Task: estimate the DFT (LDA) result for a nanosheet of Ga₂TeSe [R3m] (1 layer) (remark: doubtful).
Answer: electron affinity 3.99 eV

Task: estimate the r²SCAN+D3(BJ) result for tin platinum selenide (SnPt₂Se₆) [P3̄m1].
Answer: lattice constant a 3.758 Å and lattice constant c 16.75 Å

Task: estimate the B3LYP result for a vanadium substitutional on Hf in HfGeO₄ [Pmn2₁] (1 in 4).
Answer: calculated gap between filled and empty levels 2.977 eV, net spin moment of the cell 1 μB and largest spin moment on one atom 0.958 μB

Task: estimate the r²SCAN+rVV10 result for a Sn substitutional on Ga (Sn_Ga) (site 1 of 3) in gallium aluminum oxide (Ga₃AlO₆) [R3] (1 in 12).
Answer: substitution energy 3.46 eV

Task: estimate the SevenNet-l3i5 (machine-learned potential) result for a Pd substitutional on Cu (Pd_Cu) in copper chromium sulfide (CuCrS₂) [R3m] (1 in 7).
Answer: substitution energy 0.26 eV

Task: estimate the DFT-PBE result for an As substitutional on Te (As_Te) in LaTeF [P4/nmm] (1 in 8).
Answer: lattice constant a 4.271 Å, lattice constant c 7.747 Å, mean distance from the doped site to its 13 nearest neighbours 3.454 Å and change in volume per atom -1.334 %

Task: estimate the DFT-PBE result for a (0001)-oriented intermetallic Li₃Al₂ surface [R3̄m] (9.4 Å film).
Answer: mean distance to the nearest neighbour 2.683 Å, distance between the film's outermost nuclei 8.159 Å and shortest distance between two atoms 2.603 Å

Q: What does DFT-PBEsol give for an In substitutional on Sn (In_Sn) (site 2 of 2) in magnesium zinc tin oxide (MgZnSn₂O₆) [R3] (1 in 8) (remark: doubtful)?
A: The net spin moment of the cell is 0.000 μB and the largest spin moment on one atom is 0.000 μB.

Q: What does BLYP give for the neutral O vacancy (V_O) (3-fold site) in manganese tin oxide (MnSnO₄) [P2/m] (24-atom cell)?
A: The net spin moment of the cell is 12 μB and the largest spin moment on one atom is 2.856 μB.

Task: estimate the DFT-PBE result for a (112̄0)-oriented intermetallic CoFe surface [R3̄m] (6.3 Å film).
Answer: density of states within about 0.2 eV of the Fermi level 1.269 states/eV per atom, spin polarisation near the Fermi level -73.66 % and largest spin moment on one atom 2.924 μB

Q: What does DFT-PBEsol give for a sheet of ZrTiSnSe6?
A: The electron affinity is 5.39 eV.

Q: What does DFT-PBE give for a neutral Li interstitial in wurtzite GaP [P63mc] (36-atom cell, Ga-rich) (remark: doubtful)?
A: The formation energy is 0.54 eV.

Task: estimate the DFT-PBEsol result for a (1 0 0)-oriented SnGeO₄ surface [Cmmm] (12.9 Å film).
Answer: calculated smallest direct gap 0.819 eV

Task: estimate the DFT-PBE result for a Sb substitutional on Si (Sb_Si) (site 3 of 4) in platinum palladium silicide (Pt₃PdSi₄) [Pm] (1 in 16).
Answer: density of states within about 0.4 eV of the Fermi level 0.274 states/eV per atom

Q: What does DFT-PBEsol give for the (11-20) surface of delafossite AgAlO2 [R-3m] (5.8 Å film)?
A: The calculated smallest direct gap is 1.383 eV.

Task: estimate the DFT-PBE result for the (0001) face of gallium aluminum oxide (GaAlO₃) [R3̄] (17.9 Å film).
Answer: ionization energy 6.52 eV

Q: What does DFT-PBE give for Sc2Hf2Cu3Ag [I4mm]?
A: The density of states within about 0.4 eV of the Fermi level is 1.004 states/eV per atom.

Task: estimate the PET-MAD-S 1.6 (machine-learned potential) result for CdHgSeTe [P3m1].
Answer: lowest optical phonon at the zone centre (negative if imaginary) 28.13 cm⁻¹

Task: estimate the r²SCAN+D3(BJ) result for an As substitutional on Se (As_Se) in Al₂TeSe [P6₃mc] (1 in 8) (remark: doubtful: the moment doesn't fit the electron count, so bands are partly filled on this k-mesh).
Answer: calculated widest gap near the Fermi level 0.733 eV and calculated gap between filled and empty levels 0.000 eV

Task: estimate the DFT (LDA) result for MgCdZn₂SeTe₃ [Pm].
Answer: mean electron effective mass 0.08 m_e

Task: estimate the PBE0 result for a (0 0 1)-oriented PbCl2-type ThS₂ surface (4.3 Å film).
Answer: calculated band gap 4.83 eV

Task: estimate the HSE06@PBE result for W₂Mo₂Se₇Te [P3m1].
Answer: calculated widest gap near the Fermi level 1.059 eV and calculated gap between filled and empty levels 1.059 eV

Q: What does DFT-HSE06 give for a Nb substitutional on Ti (Nb_Ti) in a sheet of cadmium titanium chloride (CdTiCl₆) (1 in 4)?
A: The electron affinity is 5.37 eV.

Task: estimate the HSEsol result for the (101̄0) face of indium nitride (InN) (6.2 Å film).
Answer: electron affinity 4.48 eV
In the lab, InN (P63mc) shows an electron affinity of 5.8 eV (approximate value).

Task: estimate the DFT-PBE result for Sn2PtSSe5 [Cm] (remark: doubtful).
Answer: hole mass (harmonic mean over directions) 0.572 m_e

Task: estimate the MACE-MPA-0 (machine-learned potential) result for Nb substituting for Re in TaRe2 [I4/mmm] (1 in 18).
Answer: substitution energy -0.87 eV

Q: What does DFT-PBE give for the neutral Ti vacancy (V_Ti) in A15 Ti₃Hg [Pm3̄n] (32-atom cell, Ti-rich)?
A: The formation energy is 2.36 eV.

Task: estimate the rev-vdW-DF2 result for a nanosheet of Si₃H [P3̄m1] (2 layers).
Answer: height between the outermost atoms 21.50 Å and mean spacing of the layers 11.39 Å

Task: estimate the rev-vdW-DF2 result for ε-MoO₃.
Answer: mean spacing of the layers 7.067 Å

Task: estimate the DFT-PBEsol result for a neutral native N interstitial (Nᵢ) in zirconium titanium nitride (ZrTi₂N₃) [P3̄m1] (24-atom cell).
Answer: density of states within about 0.4 eV of the Fermi level 0.348 states/eV per atom

Q: What does PBE+D3(BJ) give for a nanosheet of WSSe [R3m] (3 layers)?
A: The mean distance to the nearest neighbour is 2.454 Å, the height between the outermost atoms is 15.70 Å and the mean spacing of the layers is 6.221 Å.

Task: estimate the PBE+U result for an Au substitutional on Cr (Au_Cr) in strontium chromium oxide (SrCrO₂) [P4/mmm] (1 in 8) (remark: doubtful: the moment doesn't fit the electron count, so bands are partly filled on this k-mesh).
Answer: calculated widest gap near the Fermi level 0.335 eV and calculated gap between filled and empty levels 0.000 eV